BaGeF$_2$I$_2$ (R$\bar{3}$m) was studied in rev-vdW-DF2, where its density ρ equals 4.942 g/cc, its mean nearest-neighbor separation equals 2.892 Å, its lattice parameter a equals 4.171 Å, its c lattice constant equals 33.56 Å and its average nearest-neighbor distance at the 6-coordinate Ba site equals 3.339 Å. Within r2SCAN, Nb$_2$Cd$_3$Bi$_4$ (P$\bar{4}$3m) is found to have a density ρ of 7.976 g/cc, a mean nearest-neighbor separation of 2.811 Å, a lattice parameter a of 6.565 Å and an average nearest-neighbor distance at the 5-coordinate Bi site of 2.863 Å. PbHgI$_4$ (R$\bar{3}$m) was studied in PBE+D3(BJ), where its density ρ equals 6.545 g/cc, its mean nearest-neighbor separation equals 3.138 Å, its lattice parameter a equals 4.399 Å, its c lattice constant equals 41.58 Å and its average nearest-neighbor distance at the 6-coordinate Hg site equals 3.056 Å. Pd$_2$NiGa (Pmm2) was studied in LDA, where its density ρ equals 10.84 g/cc, its mean nearest-neighbor separation equals 2.577 Å, its lattice parameter a equals 2.810 Å, its lattice parameter b equals 4.119 Å, its c lattice constant equals 4.516 Å and its average nearest-neighbor distance at the 12-coordinate Ga site equals 2.652 Å.